DFT results

silicon(111) with a cobalt monosilicide overlayer, with P segregated at the interface | r²SCAN with HSE06 band edges (remark: this method failed its lab check) | n-SBH: 0.20 eV | p-SBH: 0.92 eV
cubic molybdenum(111) deposited on trigonal MgAl₂C₂(0001) | r²SCAN+rVV10 with HSE06 band edges (remark: this method failed a lab check: a barrier's change between two metals on one substrate) | n-SBH: 1.29 eV | p-SBH: 1.23 eV
Zr2Pd on AlGaN2(000-1) | r²SCAN with HSE06 band edges (remark: this method failed its lab check) | n-SBH: 1.38 eV | p-SBH: 2.80 eV
Nb on CdS(10-10) | r²SCAN with HSE06 band edges (remark: this method failed a lab check: a barrier's change between two contacts on one III–V crystal; this method failed a lab check: a barrier's change between two nitrides or other such compounds on Si or Ge) | n-SBH: 0.05 eV | p-SBH: 2.12 eV